Calculated properties

| Crystal | Symmetry | Case | Method | Remark | Result |
|---|---|---|---|---|---|
| AlHBr2/D0_23-ZrAl3(110) (Al-terminated) | - | - | detailed balance with unit sticking on RPBE//rev-vdW-DF2 | the same calculation in rev-vdW-DF2 missed its lab check on binding energies | log10 of the desorption rate constant in s⁻¹ (200 °C) 0.6; log10 of the desorption rate constant in s⁻¹ (300 °C) 3.4; log10 of the desorption rate constant in s⁻¹ (400 °C) 5.4 |
| Al3Ta | I4/mmm | interstitial C next to a vacancy of Al, vacancy on the 2b Al site, D022 structure | DFT-r2SCAN | not checked against measurements | formation energy relative to that of C's most stable site (extreme Al-rich limit, where a native defect costs no energy) 0.98 eV; formation energy relative to that of C's most stable site (extreme Ta-rich limit, where a native defect costs no energy) 0.15 eV; formation energy relative to that of C's most stable site (chemical potentials midway between their two extremes) 0.57 eV |
| thermal-mode ALD Ru on Ru(10-15) (precursor: Ru(Me-amd)2(CO)2, co-reactant: CH3OH) | - | doses: 10 Pa for 2 s then 100 Pa for 10 s, with 5 s purges, Me-amd: N,N'-dimethylacetamidinate | a mean-field microkinetic model on optB88-vdW//rev-vdW-DF2 (worse than guessing on published processes) | this model missed its lab check; every site acts as a step edge in the model; the precursor already loosens a ligand as it lands; the model has no sink for the precursor's carbon, so any that stays limits growth; no growth of Ru, with solid C favoured; that may be false, as this functional puts deposition too far uphill | net Ru growth per cycle (300 °C) 0.13 atoms/nm² |
| non-crystalline In-Ga oxide of metal composition In:Ga = 3:1 | - | O atom (bonded to 4 In at 2.12 to 2.29 Å), quenched sample no. 7, free of defects | r²SCAN with semicore states | such values missed their lab check; a learned potential made the glass | quadrupole coupling C_Q of ¹⁷O -1.75 MHz |
| monoclinic HfO2 | P21/c | interstitial H next to interstitial O, net spin 1 μB at charge -2 and 0 μB at charge -3, in a metastable form at charge -2 | DFT-r2SCAN | one charge is never the lowest (negative U); the pair isn't bound at some charges; from an extrapolated curve; such barriers missed their lab check, and real ones can be far lower | classical capture barrier from the configuration-coordinate curves (electron capture at charge -2) 0.04 eV |
| zero-bias MIM junction of FE Hf0.5Zr0.5O2(111) (Pca2_1) with Ru(0001) on both sides | - | 6 cation planes thick, ordered alloy, hcp Ru strained to fit the film, abrupt single-domain model, polarization counted from cubic fluorite, with Al in place of the metal of the electrode's first plane at its top interface | RPBE on r²SCAN+rVV10 geometries | not checked against measurements; such voltages were far off in lab checks, mostly with the wrong sign | built-in voltage (top electron barrier minus bottom, at zero displacement field) -0.49 V |
| 2H-AlN | - | complex of an aluminum-site vacancy and yttrium incorporated on the aluminum sublattice, charge -1, spin 1, about Cs symmetry, nucleus: Al with 4 N at 1.87 to 1.89 Å, 1.88 Å from the atom with the most spin, mean of 2 alike | PBEsol on HSE06 geometries | the sign means little, as η is near 1 | quadrupole coupling eQVzz/h of ²⁷Al 2.78 MHz |
| amorphous Al2O3 with 7.2 F atoms/nm² | - | O atom (bonded to H and O; donating an H bond to F) of intact adsorbed H2O2, coverage = 0.90/nm2 | r²SCAN on r²SCAN+rVV10 geometries | one small patch, and a learned potential made the glass; the surface is metastable, as it has a lower form; a bond of the surface opens | Bader charge of O (ground state) -0.56 e |